With PET-OMAD-S (machine-learned potential), we obtain for B3 magnesium oxide a G$_{VRH}$ of 49.57 GPa, an E$_{VRH}$ of 130.5 GPa, a C$_{11}$ of 151.8 GPa, a C$_{12}$ of 101.6 GPa, a C$_{44}$ of 77.92 GPa and a ν$_{VRH}$ of 0.316. Experimentally, MgO (Fm-3m) has a Young's modulus of 310 GPa (ceramic, 298 K). Experimentally, MgO (cubic, Fm-3m) has a Poisson's ratio of 0.18. Experimentally, MgO (periclase, Fm-3m) has a shear modulus of 130 GPa (298 K). With PET-OMAD-S (machine-learned potential), we obtain for Ca$_{2}$SrTe$_{3}$ in P-3m1 a C$_{44}$ of 31.22 GPa, a ν$_{VRH}$ of 0.225, a polycrystalline longitudinal sound velocity of 3.775 km/s, a polycrystalline transverse sound velocity of 2.248 km/s and a θ$_{D}$ from elastic constants of 231.7 K. Calculations on Zr4Ta4CuAu3 in I4mm with r²SCAN+D3(BJ)-ATM yield a volume of 19 Å³/atom. With rVV10, we obtain for HGaO$_{2}$ in P1 (at the lattice parameters of HFeO$_{2}$) a maximum zone-centre vibrational frequency of the computational cell of 3123 cm^-1. Calculations on Mg$_{2}$Cd$_{2}$STe$_{3}$ in P3m1 with r2SCAN yield a volume of 32 Å³/atom. Calculations on ordered W$_{0.25}$Mo$_{0.75}$ in Immm with LDA yield a volume of 15 Å³/atom. Calculations on Au$_{2}$SrO$_{4}$ in I4$_{1}$/a with r2SCAN yield a frequency of the lowest Γ-point optical mode (negative values denote imaginary frequencies) of 103.8 cm^-1, a Tr(κ$_{L}$)/3 at 300 K of 14.69 W m⁻¹ K⁻¹, a phonon thermal conductivity perpendicular to the c-axis at 300 K of 13.49 W m⁻¹ K⁻¹, a phonon thermal conductivity along the c-axis at 300 K of 17.09 W m⁻¹ K⁻¹ and an orientation-averaged phonon thermal conductivity at 300 K for isotopically pure material of 14.71 W m⁻¹ K⁻¹. With PBEsol+SOC, we obtain for CuRu in Pmma (remark: doubtful) a DOS near E$_{F}$ (about ±0.2 eV) of 0.947 states/eV per atom. Calculations on ordered Sn$_{0.25}$Si$_{0.75}$ in Pmn2$_{1}$ with PET-OMat-S (machine-learned potential) yield a volume of 24 Å³/atom. Calculations on MoTiCAs in P-6m2 with PET-OMat-S (machine-learned potential) yield an incompressibility of 195 GPa. Calculations on ilmenite magnesium titanate (-1.5% uniaxial strain parallel to [0001]) with MS1 yield a calculated electronic band gap of 4.0 eV. In the lab, unstrained MgTiO3 (geikielite, R-3) shows a band gap of 3.7 eV. Calculations on Na$_{3}$TeF in Pm-3m with DSH yield a calculated electronic band gap of 4.0 eV. Calculations on Zn$_{3}$Cd$_{3}$S$_{2}$Se$_{4}$ in P3m1 with PBEsol yield an incompressibility of 60 GPa. With HSE06, we obtain for AgCuB$_{2}$Se$_{4}$ in P-1 a formation energy from the elements of -0.1 eV atom⁻¹. Calculations on WZr$_{5}$ in C2/m with HSE06 yield a calculated electronic band gap of 0.0 eV. With HSE06, we obtain for RhRbTe$_{2}$ in R3m a calculated electronic band gap of 1.1 eV. With SevenNet-l3i5+D3(BJ) (machine-learned potential), we obtain for ZnCu$_{2}$GeS$_{3}$Te in Cm (applied [001]–[010] shear of +4.5%) (remark: without LO-TO splitting) a highest-frequency Γ mode without LO–TO splitting of 337 cm^-1. With r²SCAN0, we obtain for K4Na2AsP in P-6m2 a calculated electronic band gap of 1.7 eV. Calculations on Sn$_{3}$S$_{2}$Se$_{4}$ in P3m1 (-1% uniaxial strain parallel to [0001]) with SevenNet-l3i5+D3(BJ) (machine-learned potential) yield an energy relative to the unstrained structure of 0.168 meV atom⁻¹ and a longitudinal stress in uniaxial tension (+) or compression (−) of -0.220 GPa. Calculations on SrBaS$_{2}$O$_{8}$ in P-3m1 with r2SCAN (remark: doubtful) yield a hole effective mass (harmonic mean over directions) of 2.841 m_0. Calculations on hafnium tritelluride in P2$_{1}$/m with r²SCAN+D3(BJ) yield a DOS near E$_{F}$ (about ±0.4 eV) of 0.280 states/eV per atom and a maximum zone-centre vibrational frequency of the computational cell of 184.6 cm^-1. With AFQMC, we obtain for GeGaSbSe in P3m1 a cohesive energy per atom of 3.380 eV atom⁻¹. Calculations on HgZn3S2Te2 in P3m1 with r2SCAN yield a unit-cell parameter a of 4.123 Å, a lattice constant c of 13.83 Å, a ρ of 5.838 g/cm³ and a mean nearest-neighbour distance of 2.475 Å. With r2SCAN, we obtain for InMgTlCl$_{6}$ in P312 a frequency of the lowest Γ-point optical mode (negative values denote imaginary frequencies) of 39.97 cm^-1, an average high-frequency dielectric constant of 2.989, a directionally averaged long-wavelength refractive index of 1.729 and a Δn (n$_{e}$ − n$_{o}$) of -0.006.